Calculated properties

crystal, system, theory, remark, result
"NH2/NH-terminated amorphous Si3N4 (4.3 NH2/nm², 4.3 NH/nm²)", "reaction N-H* + Ru(EtCp)2 → N-Ru(EtCp)* + EtCpH (Ru(EtCp)2 = bis(ethylcyclopentadienyl)ruthenium) at a full inhibitor layer of butanal (bound by butanal → C4H8O*; 0.9 per nm²), 1.16 nm² supercell, gas pressure 10 Pa", transition-state theory on rev-vdW-DF2//r²SCAN+rVV10, not checked against measurements; its edge-sharing tetrahedra may be unusually reactive; one patch of a glass that a learned potential made; the slab has a lower form; with estimated vibrations, "Arrhenius activation energy of the surface reaction starting from the adsorbed state at 250 °C 2.34 eV; log10(k/s⁻¹) from the adsorbed state at 250 °C -9.6; log10 kr (reverse reaction, kr in s⁻¹) at 250 °C 6.7; Arrhenius activation energy of the gaseous product's desorption step, 250 °C 0.93 eV; 250 °C desorption rate constant of the gaseous product, as log10(k/s⁻¹) 9.5; log10 of the reaction probability per surface collision at 250 °C -19.8"
bare tungsten(110), "reaction C5H7O2* + H2 → Hacac + H* at a full inhibitor layer of acetylacetone (enol) (bound by Hacac → C5H7O2* + ½ H2; 2.7 per nm²), 1.48 nm² supercell, gas pressure 10 Pa", transition-state theory on optB88-vdW//r²SCAN+rVV10, r2SCAN+rVV10 missed its lab check on layers' densities and losses, "Arrhenius activation energy of the surface reaction starting from the adsorbed state at 250 °C 0.61 eV; log10(k/s⁻¹) from the adsorbed state at 250 °C 4.2; log10 kr (reverse reaction, kr in s⁻¹) at 250 °C 8.1; Arrhenius activation energy of the gaseous product's desorption step, 250 °C 2.18 eV; 250 °C desorption rate constant of the gaseous product, as log10(k/s⁻¹) -0.4; log10 of the reaction probability per surface collision at 250 °C -16.7"
a-SiO2 with an OH site density of 4.1 sites/nm², "reaction O-H* + SiH4 → O-SiH3* + H2, 1.45 nm² supercell, gas pressure 10 Pa", transition-state theory on optB88-vdW//r²SCAN+rVV10, r2SCAN+rVV10 missed its lab check on sticking probabilities; one patch of a glass that a learned potential made; the slab has a lower form, "Arrhenius activation energy of the surface reaction starting from the adsorbed state at 250 °C 1.38 eV; log10(k/s⁻¹) from the adsorbed state at 250 °C -2.5; log10 kr (reverse reaction, kr in s⁻¹) at 250 °C -11.8; log10 of the reaction probability per surface collision at 250 °C -13.6"
bare TiN(100), "reaction [C2H5O]* + MoOCl4 → Cl* + [C2H5O]MoOCl3 at a full inhibitor layer of ethanol (bound by EtOH → C2H5O* + ½ H2; 6.7 per nm²), 1.78 nm² cell, gas at 10 Pa", transition-state theory on r²SCAN+rVV10, "not checked against measurements; each molecule is taken to wait as the bound ion; from a constrained structure, not a true saddle; the adsorbed precursor is ionized, so this holds only at about one per cell; with estimated vibrations", Arrhenius activation energy of the surface reaction starting from the adsorbed state at 400 °C 1.88 eV; base-10 logarithm of the Arrhenius A factor for reaction from the adsorbed precursor state in s⁻¹ at 400 °C 10.9; log10(k/s⁻¹) from the adsorbed state at 400 °C -3.2
bare ruthenium(0001), "reaction RuCp2 → C10H9Ru* + H* (by C-H scission; RuCp2 = bis(cyclopentadienyl)ruthenium) at a full inhibitor layer of butylphosphonic acid (bound by BuPO3H2 → PC4H10O3* + ½ H2; 5.7 per nm²), less one molecule per cell,, 1.57 nm² supercell, gas pressure 10 Pa", transition-state theory on rev-vdW-DF2//r²SCAN+rVV10, not checked against measurements; an unconfirmed saddle; the reference layer relaxed to a lower form; the top may be a constrained point on the way into the layer; with estimated vibrations, "Arrhenius activation energy of the surface reaction starting from the adsorbed state at 250 °C 1.86 eV; log10(k/s⁻¹) from the adsorbed state at 250 °C -5.8; log10 kr (reverse reaction, kr in s⁻¹) at 250 °C 10.5; log10 of the reaction probability per surface collision at 250 °C -19.0"
amorphous Al2O3 with 7.2 OH per nm², "reaction O-H* + MoO2Cl2 → O-MoO2Cl* + HCl at a full inhibitor layer of aniline (bound by aniline + OH* → C6H6N* + H2O; 4.5 per nm²), less one molecule per cell,, 1.11 nm² cell, gas at 10 Pa", transition-state theory on optB88-vdW//r²SCAN+rVV10, "not checked against measurements; from a constrained structure, not a true saddle; one patch of a glass that a learned potential made; the slab has a lower form; with estimated vibrations", Arrhenius activation energy of the surface reaction starting from the adsorbed state at 400 °C 0.62 eV; log10(k/s⁻¹) from the adsorbed state at 400 °C 8.5; log10 of the reaction probability per surface collision at 400 °C -4.6
a-HfO2 with an OH site density of 6.7 sites/nm², "reaction O-H* + Hf(NMe2)4 → O-Hf(NMe2)3* + HNMe2 (Hf(NMe2)4 = tetrakis(dimethylamido)hafnium) at a full inhibitor layer of chlorotrimethylsilane (bound by SiMe3Cl + H* → SiC3H9* + HCl; 2.5 per nm²), 1.19 nm² supercell, gas pressure 10 Pa", transition-state theory on optB88-vdW//r²SCAN+rVV10, "not checked against measurements; a surface atom is drawn up, over an unknown barrier; from a constrained structure, not a true saddle; one patch of a glass that a learned potential made; the true top may be higher; with estimated vibrations", "Arrhenius activation energy of the surface reaction starting from the adsorbed state at 250 °C 1.51 eV; log10(k/s⁻¹) from the adsorbed state at 250 °C -4.7; log10 kr (reverse reaction, kr in s⁻¹) at 250 °C 4.4; log10 of the reaction probability per surface collision at 250 °C -13.4"
bare Cu(111), "reaction C4H10O3P* + H2 → BuPO3H2 + H* at a full inhibitor layer of butylphosphonic acid (bound by BuPO3H2 → PC4H10O3* + ½ H2; 5.4 per nm²), 1.48 nm² cell, gas at 10 Pa", transition-state theory on optB88-vdW//r²SCAN+rVV10, r2SCAN+rVV10 missed its lab check on layers' densities and losses; includes a rearrangement of the surface; other bonds change too; the saddle may be that of another motion; the top comes before the co-reactant splits, Arrhenius activation energy of the surface reaction starting from the adsorbed state at 250 °C 1.07 eV; log10(k/s⁻¹) from the adsorbed state at 250 °C -1.0
"disordered RuO2 layer on Ru(0001), with 3.8 OH per nm² (a model of ruthenium's native oxide)", "reaction OH* + Hacac → acac* + H2O (Hacac = acetylacetone (enol)), 1.57 nm² cell, gas at 10 Pa", transition-state theory on rev-vdW-DF2//r²SCAN+rVV10, this method missed its lab check on sticking probabilities; an unconfirmed saddle; its electronic state is in doubt; one patch of a glass that a learned potential made; with estimated vibrations, "Arrhenius activation energy of the surface reaction starting from the adsorbed state at 250 °C 0.66 eV; log10(k/s⁻¹) from the adsorbed state at 250 °C 6.7; log10 kr (reverse reaction, kr in s⁻¹) at 250 °C 12.7; log10 of the reaction probability per surface collision at 250 °C -3.9"
bare cobalt(0001), "reaction MoCl5 → MoCl4* + Cl* at a full inhibitor layer of (dimethylamino)trimethylsilane (bound by SiMe3(NMe2) → SiC5H14N* + ½ H2; 2.0 per nm²), 1.47 nm² supercell, gas pressure 10 Pa", transition-state theory on rev-vdW-DF2//r²SCAN+rVV10, "not checked against measurements; an unconfirmed saddle; the inhibitors move aside, over an unknown barrier; with estimated vibrations", "Arrhenius activation energy of the surface reaction starting from the adsorbed state at 400 °C 0.36 eV; log10(k/s⁻¹) from the adsorbed state at 400 °C 10.5; log10 kr (reverse reaction, kr in s⁻¹) at 400 °C 12.5; log10 of the site-normalized forward reaction rate in s⁻¹ at 400 °C, treating the reaction as irreversible 4.1"